Calculated properties

DFT (r2SCAN) predicts that the (10-10) Co6Si2B surface (space group P-62m, no. 189) has a work function φ of 4.78 eV.

PBEsol+DMFT at 600 K gives Li3Sr3Ni4N4 (space group Immm, no. 71) a magnetic-ion PDOS normalized to the total DOS at the poorer DMFT gap edge (0 when the gap is absent or determined by a wide band) of 0.00 %.

r2SCAN+rVV10 predicts that CaCdTe2 (space group I-42d, no. 122) has a net magnetic moment μ of 0.00 μ_B/atom.

DFT (r2SCAN) gives the (100) surface of Sc5Se2 (space group C2/c) a work function φ of 3.21 eV.

r2SCAN+DMFT at 600 K with a fixed double counting, paramagnetic predicts that full-Heusler Co2FeSi (double counting: fixed, kelvin: 600) has an Eg (DMFT, paramagnetic) of 0.0 eV, a largest long-time local moment (z component, paramagnetic DMFT) of 2.50 μ_B and a maximum root-mean-square z component of the instantaneous local moment in DMFT of 2.69 μ_B.

DFT (r2SCAN) gives Fe3Al2Ge (space group P6_3/mmc, no. 194) a formation energy per atom of -0.14 eV atom⁻¹.

AMSET (on r2SCAN's bands) gives chalcopyrite BeSnAs2 an electron mobility in the cell of 408.8 cm² V⁻¹ s⁻¹ and a μh in the photovoltaic cell of 378.8 cm² V⁻¹ s⁻¹.

DFT (r2SCAN) gives TiNiCu (space group I4mm, no. 107) an atomic volume of 12.6 Å³ per atom.

DFT (r2SCAN) gives NaSbTeO6 (space group Imma, no. 74) a ρ of 4.66 g cm⁻³, a decomposition energy (negative if stable) of 32 meV atom⁻¹ and a cohesive energy per atom of 3.98 eV atom⁻¹.

DFT (r2SCAN) gives NaIn8 (space group I4/mmm, no. 139) a ρ of 6.67 g cm⁻³, a cohesive energy per atom of 2.32 eV atom⁻¹ and an electronic DOS g(EF) of 0.40 per eV per atom.

the RPA on a reaction (on r2SCAN's orbitals) predicts that KLiS (space group P4/nmm) has an energy required to release solid sulfur (RPA) of 4.08 eV per S atom.

DFT (r2SCAN) predicts that the (111) surface of NaSr2AlP3 (space group C2/m) has a surface energy γ of 0.72 J m-2.

DFT (r2SCAN) predicts that Li2CaAl2Si2 (space group R-3m, no. 166) has a shear modulus G of 42 GPa and a Young's modulus (Y) of 101 GPa.

r2SCAN+U gives MnF6 (space group P-1, no. 2) a net magnetic moment μ of 0.14 μ_B/atom.

r2SCAN+rVV10 gives Cd5Se4S (space group P3m1, no. 156) a formation energy per atom of -0.73 eV atom⁻¹.

AMSET (on r2SCAN's bands) predicts that MgHgS2 (space group Pmn2_1, no. 31) (light: 450, lifetime: 1, gap: G0W0, bands: semilocal) has an electron mobility in the cell of 97.0 cm² V⁻¹ s⁻¹ and a μh in the photovoltaic cell of 11.9 cm² V⁻¹ s⁻¹.